First-principles data

With LAK on r²SCAN geometries, we obtain for an O atom (bonded to 2 In, 1 Ga and 1 Zn at 1.99 to 2.34 Å) in amorphous In-Ga-Zn-O (In:Ga:Zn = 3:1:1) (no defects, quench #5) (remark: such values missed their lab check; a learned potential made the glass) an electric quadrupole coupling constant C_Q of the O-17 nucleus of -1.99 MHz.

With r²SCAN, we obtain for an O atom (bonded to 2 In, 1 Ga and 1 Zn; to 2 In and 1 Ga without the defect; 1.76 Å from the defect) at an O vacancy holding one H (charge -1; as H on metal; the missing O was bonded to 2 In, 1 Ga and 1 Zn; nearest metals Zn at 2.0 Å, In at 2.2 Å, In at 2.3 Å, Ga at 2.5 Å and Ga at 3.3 Å) in amorphous In-Ga-Zn-O (In:Ga:Zn = 4:1:1) (remark: such values missed their lab check; a learned potential made the glass; it may ionize in a larger cell; metals trap two of the electrons, and in HSE06 such forms are almost never as stable as charge +1) an electric quadrupole coupling constant C_Q of the O-17 nucleus of -2.42 MHz and a η_Q of 0.47.

With HSE06 on r²SCAN geometries, we obtain for an O atom (bonded to 4 Zn; 3.37 Å from the defect) at an O vacancy (charge 0; the missing O was bonded to 4 Zn; nearest metals Zn at 1.7 Å, Zn at 1.7 Å, Zn at 1.8 Å, Zn at 2.4 Å and Zn at 3.2 Å) in a-InZnO (In:Zn = 1:5) (remark: such values missed their lab check; a learned potential made the glass) an electric quadrupole coupling constant C_Q of the O-17 nucleus of -2.41 MHz.

With LAK on r²SCAN geometries, we obtain for an O atom (bonded to 1 In and 2 Ga; 3.01 Å from the defect) at an O vacancy holding one H (charge +1; as H on metal; the missing O was bonded to 2 Ga and 1 Zn; nearest metals Ga at 1.6 Å, Zn at 2.6 Å, Ga at 2.7 Å, Ga at 2.9 Å and Ga at 3.1 Å) in amorphous In-Ga-Zn-O (In:Ga:Zn = 1:2:1) (remark: such values missed their lab check; a learned potential made the glass) an electric quadrupole coupling constant C_Q of the O-17 nucleus of 4.34 MHz.

Calculations on an O atom (bonded to 3 In; 3.16 Å from the defect) at interstitial H (charge -1; as H on metal; nearest metals Ga at 1.7 Å, Ga at 2.0 Å, In at 3.1 Å, In at 3.1 Å and In at 3.3 Å) in a-InGaO (In:Ga = 1:1) with r²SCAN (remark: such values missed their lab check; a learned potential made the glass; usually not the lowest form at this charge) yield an electric quadrupole coupling constant C_Q of the O-17 nucleus of 6.10 MHz and a η_Q of 0.38.

Calculations on an O atom (bonded to 1 In and 2 Ga; 2.89 Å from the defect) at an O vacancy with one H 3.7 Å away (charge -1; as H on metal; the missing O was bonded to 1 In, 1 Ga and 2 Zn; the metals nearest to the vacant site are Ga at 1.2 Å, Ga at 1.7 Å, Ga at 2.8 Å, Zn at 3.0 Å and In at 3.3 Å) in a-InGaZnO₄ (cooling rate 3 K/ps) with r²SCAN (remark: such values missed their lab check; a learned potential made the glass; it may ionize in a larger cell; metals trap two of the electrons, and in HSE06 such forms are almost never as stable as charge +1) yield an electric quadrupole coupling constant C_Q of the O-17 nucleus of 5.66 MHz and a η_Q of 0.23.

Calculations on an O atom (bonded to 3 In and 1 Ga; 2.69 Å from the defect) at an O vacancy with one H 2.1 Å away (charge -1; as H on metal; the missing O was bonded to 3 In; the metals nearest to the vacant site are In at 1.8 Å, In at 2.1 Å, In at 2.5 Å, In at 3.7 Å and In at 3.7 Å) in amorphous In-Ga-Zn-O (In:Ga:Zn = 3:1:2) with r²SCAN (remark: such values missed their lab check; a learned potential made the glass; the structure isn't a minimum in HSE06; it may ionize in a larger cell; metals trap two of the electrons, and in HSE06 such forms are almost never as stable as charge +1) yield an electric quadrupole coupling constant C_Q of the O-17 nucleus of 2.72 MHz and a η_Q of 0.69.

Calculations on an O atom (bonded to 3 In and 1 Ga at 1.94 to 2.22 Å) in amorphous In-Ga-Zn oxide (In:Ga:Zn = 3:2:1) (defect-free, quenched sample 5) with LAK on r²SCAN geometries (remark: such values missed their lab check; a learned potential made the glass) yield an electric quadrupole coupling constant C_Q of the O-17 nucleus of 2.51 MHz.

Calculations on an O atom (bonded to 4 In at 2.09 to 2.35 Å) in amorphous In-Ga-Zn oxide (In:Ga:Zn = 10:1:1) (defect-free, quenched sample 6) with LAK on r²SCAN geometries (remark: such values missed their lab check; a learned potential made the glass) yield an electric quadrupole coupling constant C_Q of the O-17 nucleus of -2.80 MHz.

With HSE06 on r²SCAN geometries, we obtain for an O atom (bonded to 1 In and 2 Ga; 2.60 Å from the defect) at interstitial H (charge -1; as H on metal; nearest metals Ga at 1.5 Å, In at 2.3 Å, Ga at 2.3 Å, Ga at 3.5 Å and Ga at 3.5 Å) in a-InGaO (In:Ga = 1:5) (remark: such values missed their lab check; a learned potential made the glass; usually not the lowest form at this charge; includes a lasting rearrangement of the glass) an electric quadrupole coupling constant C_Q of the O-17 nucleus of 5.66 MHz.

Calculations on an O atom (bonded to 1 In, 1 Ga and 1 Zn; 2.62 Å from the defect) at an O vacancy with one H 3.6 Å away (charge -1; as H on metal; the missing O was bonded to 1 In, 2 Ga and 1 Zn; the metals nearest to the vacant site are Ga at 1.3 Å, In at 1.7 Å, Zn at 2.7 Å, Ga at 3.1 Å and Zn at 3.3 Å) in amorphous In-Ga-Zn-O (In:Ga:Zn = 2:1:3) with HSE06 on r²SCAN geometries (remark: such values missed their lab check; a learned potential made the glass; metals trap two of the electrons, and in HSE06 such forms are almost never as stable as charge +1) yield an electric quadrupole coupling constant C_Q of the O-17 nucleus of 4.78 MHz.

Calculations on an O atom (of a hydroxyl; neighbours Ga at 1.91 Å (which has 5 O), Ga at 1.95 Å (5 O); H at 0.980 Å; 0.98 Å from the defect) at interstitial H (charge -1; as a hydroxyl; nearest metals Ga at 2.4 Å, Ga at 2.6 Å, Zn at 2.7 Å, Ga at 2.8 Å and In at 3.0 Å) in amorphous In-Ga-Zn oxide (In:Ga:Zn = 1:4:1) with HSE06 on r²SCAN geometries (remark: such values missed their lab check; a learned potential made the glass; it may ionize in a larger cell; metals trap two of the electrons, and in HSE06 such forms are almost never as stable as charge +1) yield an electric quadrupole coupling constant C_Q of the O-17 nucleus of 7.54 MHz and a η_Q of 0.56.

Calculations on an O atom (bonded to 3 Ga and 1 Zn; to 2 Ga and 1 Zn without the defect; 3.73 Å from the defect) at interstitial H (charge -1; as a hydroxyl; nearest metals Ga at 2.4 Å, Zn at 2.5 Å, Zn at 2.6 Å, Zn at 2.6 Å and Ga at 2.7 Å) in a-GaZnO (Ga:Zn = 2:1) with LAK on r²SCAN geometries (remark: such values missed their lab check; a learned potential made the glass; metals trap two of the electrons; includes a lasting rearrangement of the glass) yield an electric quadrupole coupling constant C_Q of the O-17 nucleus of 3.14 MHz.

Calculations on an O atom (bonded to 1 Ga and 2 Zn; 2.90 Å from the defect) at an O vacancy holding two H (charge +2; as one H on metal and a hydroxyl; the missing O was bonded to 1 Ga and 2 Zn; nearest metals Ga at 1.9 Å, Zn at 2.0 Å, Zn at 2.5 Å, Ga at 3.3 Å and Zn at 3.4 Å) in amorphous In-Ga-Zn-O (In:Ga:Zn = 1:1:2) with HSE06 on r²SCAN geometries (remark: such values missed their lab check; a learned potential made the glass) yield an electric quadrupole coupling constant C_Q of the O-17 nucleus of 4.33 MHz.

Calculations on an O atom (bonded to 2 In and 2 Zn; 3.04 Å from the defect) at an O vacancy (charge 0; the missing O was bonded to 3 In; nearest metals In at 1.5 Å, In at 2.2 Å, In at 2.6 Å, In at 3.5 Å and Zn at 3.5 Å) in amorphous In-Ga-Zn-O (In:Ga:Zn = 5:1:6) with HSE06 on r²SCAN geometries (remark: such values missed their lab check; a learned potential made the glass; includes a lasting rearrangement of the glass; the sign means little, as η is near 1) yield an electric quadrupole coupling constant C_Q of the O-17 nucleus of -2.63 MHz.

With HSE06 on r²SCAN geometries, we obtain for an O atom (bonded to 1 In and 3 Zn; 3.32 Å from the defect) at an O vacancy (charge +2; the missing O was bonded to 2 In and 2 Zn; nearest metals In at 2.1 Å, In at 2.2 Å, Zn at 2.4 Å, Zn at 2.7 Å and Zn at 3.3 Å) in a-InZnO (In:Zn = 1:1) (remark: such values missed their lab check; a learned potential made the glass) an electric quadrupole coupling constant C_Q of the O-17 nucleus of 3.04 MHz.

With LAK on r²SCAN geometries, we obtain for an O atom (bonded to 3 Ga at 1.89 to 1.90 Å) in a-InGaO (In:Ga = 1:2) (no defects, quench #6) (remark: such values missed their lab check; a learned potential made the glass) an electric quadrupole coupling constant C_Q of the O-17 nucleus of 5.51 MHz.

With LAK on r²SCAN geometries, we obtain for an O atom (bonded to 4 Zn; 2.61 Å from the defect) at an O vacancy holding two H (charge +2; as one H on metal and a hydroxyl; the missing O was bonded to 4 Zn; nearest metals Zn at 1.8 Å, Zn at 1.9 Å, Zn at 2.1 Å, Zn at 2.4 Å and Zn at 3.4 Å) in amorphous Ga-Zn oxide (Ga:Zn = 1:2) (remark: such values missed their lab check; a learned potential made the glass) an electric quadrupole coupling constant C_Q of the O-17 nucleus of -2.97 MHz.

Calculations on an O atom (bonded to 4 Zn; 3.82 Å from the defect) at interstitial H (charge -1; as a hydroxyl; nearest metals Zn at 2.2 Å, Zn at 2.4 Å, Zn at 2.4 Å, Zn at 2.4 Å and Zn at 2.8 Å) in a-GaZnO (Ga:Zn = 1:5) with HSE06 on r²SCAN geometries (remark: such values missed their lab check; a learned potential made the glass; it may ionize in a larger cell; metals trap two of the electrons, and in HSE06 such forms are almost never as stable as charge +1; includes a lasting rearrangement of the glass; the sign means little, as η is near 1) yield an electric quadrupole coupling constant C_Q of the O-17 nucleus of 1.83 MHz.

With r²SCAN, we obtain for an O atom (bonded to 3 Ga; 2.73 Å from the defect) at an O vacancy (charge +2; the missing O was bonded to 3 Ga; nearest metals Ga at 1.9 Å, Ga at 1.9 Å, Ga at 2.0 Å, Ga at 3.1 Å and Ga at 3.2 Å) in amorphous Ga₂O₃ (a-Ga₂O₃) (remark: such values missed their lab check; a learned potential made the glass) an electric quadrupole coupling constant C_Q of the O-17 nucleus of 6.23 MHz and a η_Q of 0.12.

Calculations on an O atom (bonded to 3 In and 1 Zn; 2.51 Å from the defect) at an O vacancy holding two H (charge 0; as two H on metals; the missing O was bonded to 3 In and 1 Zn; nearest metals In at 2.0 Å, Zn at 2.1 Å, In at 2.2 Å, In at 2.3 Å and Zn at 3.6 Å) in amorphous In-Ga-Zn-O (In:Ga:Zn = 2:1:2) with LAK on r²SCAN geometries (remark: such values missed their lab check; a learned potential made the glass) yield an electric quadrupole coupling constant C_Q of the O-17 nucleus of 1.73 MHz.

Calculations on an O atom (bonded to 2 Ga and 1 Zn; 2.07 Å from the defect) at an O vacancy (charge +2; the missing O was bonded to 3 Ga; nearest metals Ga at 1.5 Å, Ga at 2.0 Å, Ga at 2.8 Å, Ga at 3.0 Å and Ga at 3.4 Å) in a-GaZnO (Ga:Zn = 5:1) with r²SCAN (remark: such values missed their lab check; a learned potential made the glass) yield an electric quadrupole coupling constant C_Q of the O-17 nucleus of 6.33 MHz and a η_Q of 0.36.

With LAK on r²SCAN geometries, we obtain for an O atom (bonded to 2 In and 1 Ga at 1.83 to 2.15 Å) in amorphous In-Ga-Zn-O (In:Ga:Zn = 2:3:1) (no defects, quench #6) (remark: such values missed their lab check; a learned potential made the glass) an electric quadrupole coupling constant C_Q of the O-17 nucleus of 5.26 MHz.

Calculations on an O atom (bonded to 4 In; 3.39 Å from the defect) at an O vacancy (charge +2; the missing O was bonded to 3 In and 1 Zn; nearest metals In at 2.0 Å, Zn at 2.4 Å, In at 2.5 Å, In at 2.6 Å and Zn at 3.2 Å) in a-InZnO (In:Zn = 2:1) with LAK on r²SCAN geometries (remark: such values missed their lab check; a learned potential made the glass; the sign means little, as η is near 1) yield an electric quadrupole coupling constant C_Q of the O-17 nucleus of 1.68 MHz.

With HSE06 on r²SCAN geometries, we obtain for an O atom (of a hydroxyl; neighbours In at 2.23 Å (which has 5 O), In at 2.27 Å (6 O), In at 2.42 Å (6 O); H at 0.993 Å; 0.99 Å from the defect) at interstitial H (charge -1; as a hydroxyl; nearest metals In at 2.6 Å, In at 2.7 Å, In at 2.7 Å, In at 2.8 Å and In at 2.9 Å) in amorphous In₂O₃ (a-In₂O₃) (remark: such values missed their lab check; a learned potential made the glass; it may ionize in a larger cell; metals trap two of the electrons, and in HSE06 such forms are almost never as stable as charge +1; includes a lasting rearrangement of the glass) an electric quadrupole coupling constant C_Q of the O-17 nucleus of -3.79 MHz and a η_Q of 0.09.

Calculations on an O atom (bonded to 3 In and 1 Ga; 2.75 Å from the defect) at an O vacancy (charge +2; the missing O was bonded to 2 In and 1 Ga; nearest metals Ga at 2.0 Å, In at 2.3 Å, In at 2.5 Å, Ga at 2.7 Å and In at 3.0 Å) in a-InGaO (In:Ga = 2:1) with LAK on r²SCAN geometries (remark: such values missed their lab check; a learned potential made the glass; the sign means little, as η is near 1) yield an electric quadrupole coupling constant C_Q of the O-17 nucleus of 2.47 MHz.

Calculations on an O atom (bonded to 5 Zn; to 4 Zn without the defect; 3.12 Å from the defect) at an O vacancy (charge 0; the missing O was bonded to 1 Ga and 2 Zn; nearest metals Zn at 1.3 Å, Ga at 1.6 Å, Ga at 2.8 Å, Zn at 2.9 Å and Zn at 3.4 Å) in amorphous In-Ga-Zn-O (In:Ga:Zn = 1:3:6) with HSE06 on r²SCAN geometries (remark: such values missed their lab check; a learned potential made the glass) yield an electric quadrupole coupling constant C_Q of the O-17 nucleus of 1.19 MHz.

With HSE06 on r²SCAN geometries, we obtain for an O atom (bonded to 4 Zn; 3.00 Å from the defect) at an O vacancy with one H 3.4 Å away (charge -1; as H on metal; the missing O was bonded to 1 Ga and 2 Zn; the metals nearest to the vacant site are Zn at 1.6 Å, Zn at 1.7 Å, Zn at 2.1 Å, Zn at 2.2 Å and Zn at 3.3 Å) in amorphous In-Ga-Zn-O (In:Ga:Zn = 1:1:4) (remark: such values missed their lab check; a learned potential made the glass; it may ionize in a larger cell; metals trap two of the electrons, and in HSE06 such forms are almost never as stable as charge +1; includes a lasting rearrangement of the glass) an electric quadrupole coupling constant C_Q of the O-17 nucleus of -1.91 MHz.

With HSE06 on r²SCAN geometries, we obtain for an O atom (bonded to 2 In and 2 Zn; 3.37 Å from the defect) at interstitial H (charge +1; as a hydroxyl; nearest metals Zn at 2.5 Å, In at 2.6 Å, Zn at 2.7 Å, Ga at 2.9 Å and Zn at 2.9 Å) in amorphous In-Ga-Zn-O (In:Ga:Zn = 2:1:1) (remark: such values missed their lab check; a learned potential made the glass; includes a lasting rearrangement of the glass) an electric quadrupole coupling constant C_Q of the O-17 nucleus of -2.12 MHz.

Calculations on an O atom (bonded to 2 Ga and 1 Zn; 3.64 Å from the defect) at an O vacancy (charge 0; the missing O was bonded to 2 Ga and 1 Zn; nearest metals Ga at 1.5 Å, Ga at 1.7 Å, Ga at 3.5 Å, Ga at 3.6 Å and Zn at 3.6 Å) in a-GaZnO (Ga:Zn = 1:1) with r²SCAN (remark: such values missed their lab check; a learned potential made the glass; includes a lasting rearrangement of the glass) yield an electric quadrupole coupling constant C_Q of the O-17 nucleus of 5.42 MHz and a η_Q of 0.45.

With HSE06 on r²SCAN geometries, we obtain for an O atom (bonded to 1 In and 3 Zn; 3.86 Å from the defect) at interstitial H (charge -1; as H on metal; nearest metals In at 1.8 Å, Zn at 1.9 Å, Zn at 2.1 Å, In at 2.9 Å and In at 2.9 Å) in a-InZnO (In:Zn = 1:2) (remark: such values missed their lab check; a learned potential made the glass; usually not the lowest form at this charge) an electric quadrupole coupling constant C_Q of the O-17 nucleus of -3.18 MHz.

With LAK on r²SCAN geometries, we obtain for an O atom (bonded to 3 In; 2.55 Å from the defect) at an O vacancy holding two H (charge +2; as one H on metal and a hydroxyl; the missing O was bonded to 3 In and 1 Ga; nearest metals In at 2.1 Å, Ga at 2.2 Å, In at 2.2 Å, In at 2.5 Å and In at 3.4 Å) in a-InGaO (In:Ga = 3:1) (remark: such values missed their lab check; a learned potential made the glass) an electric quadrupole coupling constant C_Q of the O-17 nucleus of 5.51 MHz.